With ωB97M-V/SMD//B3LYP-D4, we obtain for the attack of H3PO4(aq) that breaks the Si–N bond of Si(OH)3-NHSiH3 (a cluster representing silicon nitride) (no further explicit waters, etchant at 1 mol/L, associative path) (remark: this method missed its lab check; the change with temperature is unreliable; ωB97M-V's Si-N barriers are far below those from measured etch rates) a largest free energy barrier at 80 °C measured from the reactants or any preceding minimum of 41.2 kJ mol⁻¹, a log10 of the Eyring rate constant per bond (s⁻¹) at 80 °C and 1 M etchant of 6.8, a largest free energy barrier at 160 °C measured from the reactants or any preceding minimum of 56.0 kJ mol⁻¹ and a log10 of the Eyring rate constant per bond (s⁻¹) at 160 °C and 1 M etchant of 6.2.

Calculations on the reaction Rh(acac)(cod)* → Rh(cyclo[CCH2CH2CHCHCH2CH2CH])(acac)* + H* on Rh(211) precovered with 7.9 O per nm² (1.78 nm² cell, acac: acetylacetonate, cod: 1,5-cyclooctadiene) with RPBE//rev-vdW-DF2 (remark: the surface itself rearranges; any barrier to entering the layer is left out) yield an apparent activation barrier, referenced to the gas-phase reactant of 1.87 eV.

With r2SCAN meta-GGA, we obtain for interstitial Cr in Nb4N3 [I4/mmm] a partial charge on chromium from Bader analysis of 0.16 e, a local magnetic moment on Cr of 0 Bohr magnetons, an Ω_rel of 12.4 Å³, a minimum Cr-N distance of 2.17 Å and a minimum Cr-Nb distance of 2.23 Å.

Calculations on a magnesium–germanium defect pair (Mg_Al–Ge_Al) in α-Al2O3 [R-3c, No. 167] (charge +1, spin 1/2, about C1 symmetry, nucleus: Mg with 6 O at 1.93 to 2.11 Å, part of the defect, 2.01 Å from the atom with the most spin) with DD-PBE0 on HSE06 geometries (remark: HSE06, which gave the structure, may spread the hole too far; the sign means little, as η is near 1) yield a ²⁵Mg nuclear quadrupole coupling constant of -6.95 MHz.

With LC-ωPBE-D3(BJ)/SMD//B3LYP-D4, we obtain for Ge-H cleavage, GeH2(SiH3)-H cluster for SiGe, F⁻ with NH4⁺, aqueous (3 further explicit waters, etchant at 1 mol/L, its parts already together, direct path with no adduct) (remark: this method missed its lab check; ωB97M-V's barriers for Ge and SiGe are far above those from measured etch rates) a largest free energy barrier at 25 °C measured from the reactants or any preceding minimum of 151.6 kJ mol⁻¹ and a log10 of the Eyring rate constant per bond (s⁻¹) at 25 °C and 1 M preassociated etchant of -13.8.

With transition-state theory on r2SCAN+rVV10 with PBEsol's prefactor, we obtain for a single Ge adatom on Mo(100) (remark: this method missed its lab check on barriers; the slab's magnetism may be an artefact) a per-path rate constant for hopping in the lowest-barrier direction at 25 °C of 2.7e-16 s⁻¹, a per-path rate constant for hopping in the lowest-barrier direction at 100 °C of 1.3e-10 s⁻¹, a per-path rate constant for hopping in the lowest-barrier direction at 250 °C of 0.00040 s⁻¹ and a per-path rate constant for hopping in the lowest-barrier direction at 400 °C of 1.6 s⁻¹.

With optB88-vdW//rev-vdW-DF2, we obtain for acetylacetonate deligation of adsorbed Al(acac)(CH3)2 to Al(CH3)2* + acac* on the Pt(111) surface (acac: acetylacetonate) (remark: the same calculation in rev-vdW-DF2 missed its lab check; a reactant or product has no intact minimum; further bonds break past the saddle) an apparent activation barrier, referenced to the gas-phase reactant of -1.04 eV.

With r2SCAN meta-GGA, we obtain for an O atom (bonded to 1 In and 2 Ga; 2.78 Å from the defect) at interstitial H (charge -1; as H on metal; nearest metals Ga at 1.5 Å, In at 2.3 Å, Ga at 3.4 Å, Ga at 3.7 Å and Zn at 3.8 Å) in amorphous InGaZnO_x (In/Ga/Zn molar ratio 3/2/1) (remark: such values missed their lab check; a learned potential made the glass; usually not the lowest form at this charge; includes a lasting rearrangement of the glass) a ¹⁷O quadrupole coupling C_Q (eQV_zz/h) of 4.20 MHz and an electric-field-gradient (EFG) asymmetry η of 0.60.

Calculations on Cl on Si's site in diamond cubic Si [Fd-3m] (charge 0, spin 1/2, about C1 symmetry, nucleus: Cl with 1 Si at 2.15 Å, part of the defect, 3.02 Å from the atom with the most spin) with DD-PBE0 on HSE06 geometries (remark: may be spin-contaminated; the isotropic part lacks core polarization) yield an isotropic hyperfine parameter A_iso of chlorine-35 of 10.5 MHz and an axial part b of the chlorine-35 hyperfine interaction (where A∥ = a + 2b) of 5.03 MHz.

Calculations on an O vacancy with added N near the SiO2/Si(001) interface (model 3) (0.3 Å into the Si from interface 1) with HISS (remark: one site in one model; a metastable level in HSE06; the same calculation in HSE06 missed its lab check) yield a defect level (0/-1) above E_V of silicon of 0.52 eV.

Calculations on the reaction Ru(PF3)* → Ru* + PF3* on Ru(0001) precovered with 5.9 CO per nm² (1.02 nm² cell) with r2SCAN+rVV10//rev-vdW-DF2 (remark: this method puts whole depositions too far uphill; a bond is so stretched that an adsorbate may be little more than its pieces; a ligand is bound by another atom than usual) yield a reaction energy for separately adsorbed reactants and products of -0.07 eV.

Calculations on one impact of a neutral 25 eV Ar atom on α-quartz SiO2(0001), geminal silanol density 9.7 nm⁻², loaded with 5.6 nm⁻² HCl (incident along the normal, on a line that passes 1.41 Å from Cl 2.6 Å above the top and 1.92 Å from H 2.7 Å above the top, slab at 0 K, depths below the host's highest atom, negative above it) with r2SCAN molecular dynamics (remark: one trajectory, not a mean) yield a distance from the impinging particle to its closest neighbor after 1.2 fs of simulation time of 3.67 Å, a distance from the impinging particle to its closest neighbor after 7.1 fs of simulation time of 3.09 Å, a distance from the impinging particle to its closest neighbor after 13 fs of simulation time of 2.54 Å, a distance from the impinging particle to its closest neighbor after 19 fs of simulation time of 2.10 Å, a distance from the impinging particle to its closest neighbor after 24.1 fs of simulation time of 1.96 Å and a distance from the impinging particle to its closest neighbor after 26.7 fs of simulation time of 2.00 Å.

Calculations on reacted O3 (split into O (on Ge) and O2 (on Ge)) on Ge(100)-(2×1) with every dimer capped by one OH and one H, the OH groups aligned on one side of the row (coverage 0.78 per nm²) with r2SCAN on r2SCAN+rVV10 geometries (remark: other products may be lower) yield a vacuum level (VL) shift due to the adsorbate, referenced to the adsorbate-free surface of 0.26 eV.

With harmonic transition-state theory on rev-vdW-DF2, we obtain for the reaction Ir(EtCp)(CO)2* → Ir(cyclo[C(CHCH3)CHCHCHCH])(CO)2* + H* on Ir(111) precovered with 7.4 O per nm² (1.61 nm² cell) (remark: this method missed its lab check on clean surfaces' barriers; may be too fast, as any rise to the separated fragments isn't counted) a log₁₀ of the forward rate constant k_f (s⁻¹) at 200 °C of 4.3, a log₁₀ of the forward rate constant k_f (s⁻¹) at 300 °C of 5.8, a log₁₀ of the forward rate constant k_f (s⁻¹) at 400 °C of 6.8 and a base-10 logarithm of the reaction probability per incident gas molecule at 300 °C, if not blocked by the layer of 0.0.

With ωB97X-D3(BJ), we obtain for the gas-phase protolysis Ti(N(CH3)2)3Cp + CH3OH → Ti(N(CH3)2)2(CH3O)Cp + HN(CH3)2 a Ti–O internuclear separation for the new bond in the first-listed product of 1.82 Å, a Ti–O Mayer bond order in the first product (new bond) of 0.97, a Hirshfeld charge q(Ti) in the first product of 0.45 e, a r_H–N (new bond in product 2) of 1.01 Å and a Mayer bond order of the new H-N bond in the second product of 0.98.

Calculations on an isolated slab with 8 metal-atom layers built from bulk ferroelectric Pca21 HfO2 in the (011) orientation (polar axis c, with 2 × (F⁻ added on the positive face and O replaced by F on the negative face) per 37 Å² cell) with r2SCAN+rVV10 (remark: not checked against measurements; the bare film is only metastable; it may have no barrier to the lower form; only metastable) yield an ionization potential change ΔI compared with the bare slab (bulk valence band top to vacuum level, both faces averaged) of -0.23 eV.